DFT results

monoclinic strontium manganese copper oxide Sr<sub>4</sub>MnCuO<sub>6</sub> [C2/m, No. 12]; DFT (PBEsol); heat of formation -2.3 eV per atom